According to PBE+D3(BJ), Mo2Re2S5Se3 in Pm has an energy of formation of -0.6 eV per atom.

According to DFT (PBE), F substituting for O (site 1 of 8) in SiO2 in P1 (1 in 16) has a mean distance from the doped site to its 2 nearest neighbours of 2.102 Å and a change in volume per atom of -0.087 %.

At the optB86b-vdW level, a sheet of BiSbTe3 in C2/m (2 layers) shows an ionization potential of 5.0 eV.

At the PET-OMat-S (machine-learned potential) level, Fe3La4MnSi4 in I-42m shows a shear modulus (Hill average) of 35.52 GPa, a Young's modulus (Hill average) of 90.07 GPa, a highest zone-centre vibration of the computed cell of 379.5 cm⁻¹ and an energy of mixing from LaFeSi and LaMnSi in the P4/nmm structure of 9.179 meV/atom.

At the DFT (PBEsol) level, a (010) slab of MoW in Pmm2 (6.7 Å thick film) shows a mean distance to the nearest neighbour of 2.658 Å, a distance between the film's outermost nuclei of 4.318 Å and a shortest distance between two atoms of 2.649 Å.

At the DFT (PBE) level, neutral V_P (site 3 of 6) in Al2Ga3InP6 in P3m1 (36-atom simulation cell) shows a mean outward shift of the defect site's first shell of neighbours of -0.160 Å and a largest shift of a host atom of 0.237 Å.

According to DFT (PBEsol), Mg3PSb in Cmme has a volume of 24 Å³ per atom.

At the DFT (PBEsol) level, a neutral Ge vacancy (site 4 of 4) in Ti9WGe6 in Amm2 (32-atom cell, from the pure elements) (remark: doubtful: it includes the strain energy of another functional's geometry) shows a defect formation energy of 3.9 eV.